Task: estimate the r²SCAN+D3(BJ) result for substitutional Ga on the C site (Ga_C) in CsCNS (Pnma) (1 of 8 replaced).
Answer: net spin moment of the cell 1 μB and largest spin moment on one atom 0.579 μB

Q: What does DFT (PBE) give for a neutral vacant As site (Va_As) (site 1 of 3) in ordered Ga0.6Al0.4As (Cm) (30-atom supercell)?
A: The mean outward shift of the defect site's first shell of neighbours is -0.222 Å and the largest shift of a host atom is 0.509 Å.

Q: What does DFT-LDA give for the (0001) surface of MgAl2 (P-3m1) (14.3 Å film) (remark: doubtful: it includes the strain energy of another functional's geometry)?
A: The surface energy is 1.09 J/m2.

Q: What does MS2 give for hcp aluminum(10-10) surface (d_slab = 4.9 Å) (remark: doubtful: it includes the strain energy of another functional's geometry)?
A: The surface energy is 0.86 J/m2.
Experimentally, Al (Fm-3m) has a mean surface energy of 1.08 J/m² (solid at melting point).

Q: What does r²SCAN+D3(BJ) give for a sheet of hafnium trisulfide (HfS3) (P2_1/m) (3 layers thick)?
A: The cleavage energy is 0.38 J/m2.

Q: What does DFT (PBEsol) give for rubidium cadmium bromide (RbCdBr3) (Pm-3m) (remark: doubtful)?
A: The hole mass (harmonic mean over directions) is 0.464 m_e.

Task: estimate the PBEsol0 result for substitutional Cl on the S site (Cl_S) (site 3 of 3) in ordered W0.4Mo0.6S0.6Se1.4 (Cm) (1 of 6 replaced).
Answer: calculated widest gap near the Fermi level 0.925 eV and calculated gap between filled and empty levels 0.000 eV

Task: estimate the MACE-MPA-0 (machine-learned potential) result for substitutional P on the Se site (P_Se) in a sheet of HfSeTe (1 of 12 replaced).
Answer: substitution energy 1.23 eV

Task: estimate the DFT (PBEsol) result for the (11-20) surface of ScInN2 (P3m1) (7.1 Å film).
Answer: electron affinity 3.31 eV

Task: estimate the DFT (PBE) result for ordered Zr0.5Ti0.5Si2(110) surface (F222) (d_slab = 6.4 Å).
Answer: density of states within about 0.2 eV of the Fermi level 0.527 states/eV per atom

Q: What does MACE-MPA-0 (machine-learned potential) give for NaCl-type lithium hydride(110) surface (d_slab = 11.4 Å)?
A: The surface energy is 0.92 J/m2.

Q: What does PET-OMAD-S (machine-learned potential) give for a sheet of ordered SnSTe0.5Se0.5 (remark: doubtful: the cell and its end members may not have kept one structure)?
A: The energy of mixing from SnSSe and SnSTe as such sheets is 2.305 meV/atom.

Task: estimate the SevenNet-l3i5 (machine-learned potential) result for a neutral vacant F site (Va_F) (next to 3 H) in KH3F4 (R-3c) (supercell size: 32 atoms, reference: pure elements).
Answer: defect formation energy 5.89 eV

Q: What does CHGNet 0.3.0 (machine-learned potential) give for PdNi(10-10) surface (R-3m) (d_slab = 3.8 Å)?
A: The surface energy is 1.44 J/m2.

Q: What does PW91 give for antifluorite potassium sulfide(111) surface (d_slab = 12.9 Å)?
A: The electron affinity is 1.24 eV.

Task: estimate the DFT (PBEsol) result for the (11-20) surface of Ca2SeTe (R3m) (4.7 Å film).
Answer: electron affinity 2.88 eV